Simulation summary

CuAu-ordered copper aluminum disulfide, at a pressure of 6 GPa by MS-B86bl -> calculated band gap 1.99 eV; vs experiment: CuAlS2 (chalcopyrite, I-42d) at ambient pressure: band gap = 3.49 eV
orthorhombic V4WRu (Cmmm) by PET-MAD-S 1.6 (machine-learned potential) -> min. optical phonon freq. at Γ (imag. as negative) 151.9 1/cm
trigonal ordered ZnS0.25Te0.75 (P3m1) by Stillinger-Weber (force field) (remark: without LO-TO splitting) -> ω_max(Γ) 403 1/cm
monoclinic Sr2ScSbO6 (C2/m) by SevenNet-l3i5 (machine-learned potential) -> bulk modulus B 139 GPa